MgO (magnesium monoxide) (space group Fm-3m), Sc-Sc pair (Sc_{Mg}–Sc_{Mg}), ground-state configuration in each charge state by HSE06 (remark: the pair may not be bound; not checked against measurements) => defect relaxation volume in charge state +2 at EF = E_VBM 10.5 Å³, defect relaxation volume in charge state +2 at EF = E_CBM 31.2 Å³, minimum dE_f/dε over defect orientations for biaxial tensile strain in the (001) plane, q = +2, EF at the VBM -151 meV/%, max. slope of formation energy vs. (001) biaxial tensile strain across orientational variants of the defect, q = +2, EF = VBM -148 meV/%, strain sensitivity of the defect formation energy under [110] uniaxial tensile stress, signed minimum over orientations (q = +2, Fermi level at VBM) -75 meV/%, max. dE_f/dε over orientations (uniaxial stress ∥ [110], tensile ε > 0, q = +2, EF = E_VBM) -69 meV/%
beta-Ga2O3 (space group C2/m), Zn on Ga's site next to interstitial Li, charge +1, spin 1/2, on the Ga site with 4 O at a mean 1.84 Å, about C1 symmetry, nucleus: O with 2 Ga at 1.90 to 2.01 Å and 1 Zn at 1.92 Å, with the most spin by HSE06 => atomic p spin population ρp (PAW sphere) 0.523 electrons